| crystal | symmetry | case | observed | method | remark | result |
|---|---|---|---|---|---|---|
| AgAuIr<sub>2</sub>Sn<sub>8</sub> | I4/mmm, no. 139 | +6.75% shear deformation between [001] and [100] | - | MACE-MPA-0 (machine-learned potential) | - | total energy per atom referenced to zero strain 6.703 meV atom⁻¹; shear stress τ 1.271 GPa |
| GaNb<sub>2</sub>Sb<sub>3</sub> | P-4m2, no. 115 | - | - | r²SCAN | without LO-TO splitting | highest-frequency Γ mode without LO–TO splitting 243 cm^-1 |
| CoMnSi<sub>4</sub> | P4/mmm, no. 123 | same cell size and shape as MnOsSi<sub>4</sub> | - | MACE-MPA-0 (machine-learned potential) | without LO-TO splitting | highest-frequency Γ mode without LO–TO splitting 380 cm^-1 |
| ordered Mg<sub>0.5</sub>Zn<sub>0.5</sub>O | Cmmm, no. 65 | biaxially strained by +0.5% in the (001) plane | Mg0.5Zn0.5O (alloy): band gap 4.5 eV (film) | revPBE0 | - | computed electronic band gap 4.5 eV |